First-principles data

## amorphous Ba0.7Sr0.3O1 on 4H-SiC
dielectric-dependent PBE0 results
remark: a learned potential made the glass
calculated gate dielectric bandgap: 4.050 eV